Calculated properties

Within HSE06, polar orthorhombic (Pca21) ZrO2 with Y on 6.25% of the cation sites, Ti on 3.12% of the cation sites and compensating vacancies on 1.56% of the O sites (stress-free, one quasi-random Zr29Y2TiO63 cell, single domain, axis 1 the long one and 3 along the polarization as counted from fluorite) (remark: not checked against measurements) is found to have an elastic constant C<sub>44</sub> of 75 GPa, an elastic constant C<sub>55</sub> of 39 GPa and an elastic constant C<sub>66</sub> of 104 GPa.
Within r2SCAN, ZrO<sub>2</sub> (polar orthorhombic Pca2₁) doped with Mg on 3.12% of the cation sublattice and charge-balanced by vacancies on 1.56% of O sites ((001) thin film under 0% epitaxial strain, equal biaxial, one Zr<sub>31</sub>MgO<sub>63</sub> SQS supercell, single-domain, Cartesian 1 along the longest lattice vector of the polar cell, 3 along +P with fluorite as the zero of polarization) (remark: not checked against measurements) is found to have an elastic constant C<sub>44</sub> of 80 GPa, an elastic constant C<sub>55</sub> of 74 GPa and an elastic constant C<sub>66</sub> of 110 GPa.
polar orthorhombic (Pca21) ZrO2 with Y on 18.8% of the cation sites and compensating vacancies on 4.69% of the O sites (stress-free, one quasi-random Zr26Y6O61 cell, single domain, axis 1 the long one and 3 along the polarization as counted from fluorite) was studied in HSE06 (remark: not checked against measurements; the polar phase is strongly distorted; a more distorted form of the stress-free polar phase is lower), where its elastic constant C<sub>44</sub> equals 65 GPa, its elastic constant C<sub>55</sub> equals 54 GPa and its elastic constant C<sub>66</sub> equals 74 GPa.
Within HSE06, ZrO<sub>2</sub> (polar orthorhombic Pca2₁) doped with Sc on 6.25% of the cation sublattice and charge-balanced by vacancies on 1.56% of O sites (0 GPa, Zr<sub>30</sub>Sc<sub>2</sub>O<sub>63</sub> quasirandom supercell, single configuration, single domain, 1-axis on the long axis, 3-axis on the polarization vector as defined from cubic fluorite) (remark: not checked against measurements) is found to have an elastic constant C<sub>44</sub> of 83 GPa, an elastic constant C<sub>55</sub> of 75 GPa and an elastic constant C<sub>66</sub> of 111 GPa.
Within r2SCAN, HfO<sub>2</sub> (polar orthorhombic Pca2₁) doped with Ca on 6.25% of the cation sublattice and charge-balanced by vacancies on 3.12% of O sites ((111) thin film under +2% epitaxial strain, equal biaxial, one Hf<sub>30</sub>Ca<sub>2</sub>O<sub>62</sub> SQS supercell, single-domain, Cartesian 1 along the longest lattice vector of the polar cell, 3 along +P with fluorite as the zero of polarization) (remark: not checked against measurements) is found to have an elastic constant C<sub>44</sub> of 75 GPa, an elastic constant C<sub>55</sub> of 51 GPa and an elastic constant C<sub>66</sub> of 87 GPa.
Within r²SCAN+rVV10, polar orthorhombic (Pca21) Hf0.5Zr0.5O2 with Ce on 6.25% of the cation sites ((001) film at -2% biaxial strain, one quasi-random Hf15Zr15Ce2O64 cell, single domain, axis 1 the long one and 3 along the polarization as counted from fluorite) (remark: not checked against measurements) is found to have an elastic constant C<sub>44</sub> of 93 GPa, an elastic constant C<sub>55</sub> of 100 GPa and an elastic constant C<sub>66</sub> of 145 GPa.
Hf<sub>0.5</sub>Zr<sub>0.5</sub>O<sub>2</sub>:Ti (Pca2₁, Ti on 6.25% of cation sites) ((001) thin film under +1% epitaxial strain, equal biaxial, one Hf<sub>15</sub>Zr<sub>15</sub>Ti<sub>2</sub>O<sub>64</sub> SQS supercell, single-domain, Cartesian 1 along the longest lattice vector of the polar cell, 3 along +P with fluorite as the zero of polarization) was studied in r2SCAN (remark: not checked against measurements), where its elastic constant C<sub>44</sub> equals 84 GPa, its elastic constant C<sub>55</sub> equals 63 GPa and its elastic constant C<sub>66</sub> equals 107 GPa.
Within LDA, Hf<sub>0.5</sub>Zr<sub>0.5</sub>O<sub>2</sub> (polar orthorhombic Pca2₁) doped with Ca on 6.25% of the cation sublattice and charge-balanced by vacancies on 3.12% of O sites ((001) thin film under 0% epitaxial strain, equal biaxial, one Hf<sub>15</sub>Zr<sub>15</sub>Ca<sub>2</sub>O<sub>62</sub> SQS supercell, single-domain, Cartesian 1 along the longest lattice vector of the polar cell, 3 along +P with fluorite as the zero of polarization) (remark: not checked against measurements) is found to have an elastic constant C<sub>44</sub> of 82 GPa, an elastic constant C<sub>55</sub> of 79 GPa and an elastic constant C<sub>66</sub> of 110 GPa.
Within r2SCAN, polar orthorhombic (Pca21) HfO2 with Ba on 3.12% of the cation sites and compensating vacancies on 1.56% of the O sites ((001) film at +2% biaxial strain, one quasi-random Hf31BaO63 cell, single domain, axis 1 the long one and 3 along the polarization as counted from fluorite) (remark: not checked against measurements) is found to have an elastic constant C<sub>44</sub> of 84 GPa, an elastic constant C<sub>55</sub> of 54 GPa and an elastic constant C<sub>66</sub> of 96 GPa.
ZrO<sub>2</sub> (polar orthorhombic Pca2₁) doped with Ba on 3.12% of the cation sublattice and charge-balanced by vacancies on 1.56% of O sites ((001) thin film under +2% epitaxial strain, equal biaxial, one Zr<sub>31</sub>BaO<sub>63</sub> SQS supercell, single-domain, Cartesian 1 along the longest lattice vector of the polar cell, 3 along +P with fluorite as the zero of polarization) was studied in PBEsol (remark: not checked against measurements), where its elastic constant C<sub>44</sub> equals 73 GPa, its elastic constant C<sub>55</sub> equals 59 GPa and its elastic constant C<sub>66</sub> equals 86 GPa.
Within r2SCAN, polar o-Hf<sub>0.5</sub>Zr<sub>0.5</sub>O<sub>2</sub> co-doped with cation-site La (3.12%) and anion-site F (1.56%) (0 GPa, Zr<sub>16</sub>Hf<sub>15</sub>LaO<sub>63</sub>F quasirandom supercell, single configuration, single domain, 1-axis on the long axis, 3-axis on the polarization vector as defined from cubic fluorite) (remark: not checked against measurements) is found to have an elastic constant C<sub>44</sub> of 88 GPa, an elastic constant C<sub>55</sub> of 82 GPa and an elastic constant C<sub>66</sub> of 121 GPa.
polar orthorhombic (Pca21) ZrO2 with Se on 1.56% of the anion sites (fully relaxed Zr<sub>32</sub>O<sub>63</sub>Se supercell, single-domain, x_1 along the long axis and x_3 along P, with P referenced to fluorite) was studied in r2SCAN (remark: not checked against measurements), where its elastic constant C<sub>44</sub> equals 80 GPa, its elastic constant C<sub>55</sub> equals 80 GPa and its elastic constant C<sub>66</sub> equals 115 GPa.